cubic CaMoF6 (Fm-3m) by LDA (remark: doubtful: it includes the strain energy of another functional's geometry) -> enthalpy of formation -3.16 eV/atom
tetragonal CuCo2Al3 (I4/mmm) by revTPSS (remark: doubtful: it includes the strain energy of another functional's geometry) -> enthalpy of formation -0.45 eV/atom
MnFe5PtCo (Amm2) by PBEsol -> enthalpy of formation 0.00 eV/atom
rhombohedral Ge3Sn4C3 (R3m) by PET-MAD-S 1.6 (machine-learned potential) -> enthalpy of formation 0.66 eV/atom
trigonal CoPd2CuSn4 (P3m1) by AM05 (remark: doubtful: it includes the strain energy of another functional's geometry) -> enthalpy of formation -0.30 eV/atom
hexagonal DyZnSi (P-6m2) by r²SCAN -> enthalpy of formation -0.68 eV/atom
Ba3GeO (Pm-3m) by r²SCAN -> enthalpy of formation -1.50 eV/atom
tetragonal La2Ir3GaSi4 (P-4m2) by PBEsol -> enthalpy of formation -0.91 eV/atom